Calculated properties

Calculations on TiNb₂S₂Se₄ in P3m1, no. 156 with HSE06+D3(BJ) (remark: doubtful: it includes the strain energy of another functional's geometry) yield a heat of formation of -1.1 eV atom⁻¹.

With HSE06+D3, we obtain for Sr2CaBr6 in C2/m (+1.5% uniaxial strain along [001]) a unit cell dimension a of 17.45 Å, a b-axis lattice constant of 4.523 Å, a c-axis lattice parameter of 7.971 Å, a mass density of 3.668 g/cm^3, a nearest-neighbor distance averaged over all atoms of 2.972 Å and a shortest Ca nearest-neighbour distance of 2.915 Å.

With PBEsol0, we obtain for Cd₂Al₃GaTe₈ in C2, no. 5 a calculated direct band gap of 2.988 eV.

Calculations on Li₄CuBr₅ in R3m, no. 160 with HSE06 yield a unit cell dimension a of 4.118 Å, a c-axis lattice parameter of 50.48 Å, a mass density of 3.298 g/cm^3, a nearest-neighbor distance averaged over all atoms of 2.516 Å, a shortest Cu nearest-neighbour distance of 2.484 Å and a largest Cu–ligand distance in the first coordination shell of 2.501 Å.

With HSE06, we obtain for GaAlNSb in P3m1, no. 156 (remark: doubtful) a ⟨vF⟩ of 5.587 10⁵ m/s.

Calculations on InGeP in P6₃mc, no. 186 (under biaxial strain of -3% in the (11-20) plane) with PBEsol yield a power reflection coefficient at 589 nm of 69.61 %, an index of refraction at 589 nm of 3.124, an extinction coefficient κ (λ = 589 nm) of 4.910, an index of refraction at 193 nm of 0.556 and an extinction coefficient κ (λ = 193 nm) of 2.348.

With PBEsol, we obtain for InWN₃ in Pmc2₁, no. 26 (under biaxial strain of +1% in the (001) plane) a lattice strain perpendicular to the (001) planes of -1.054 %.

Calculations on Ru3IrNiAl5 in P4mm with SevenNet-l3i5 (machine-learned potential) yield a VRH shear modulus G of 59.71 GPa, an E_VRH of 162.9 GPa, an elastic modulus C11 of 312.2 GPa, an elastic modulus C12 of 151.0 GPa, an elastic modulus C13 of 148.8 GPa and an elastic modulus C33 of 285.3 GPa.